* Pt₅TiGe₃ [Amm2], in the unit cell of Pt₅NiGe₃: GGA-PBEsol density of states within about 0.2 eV of the Fermi energy 0.544 states/eV per atom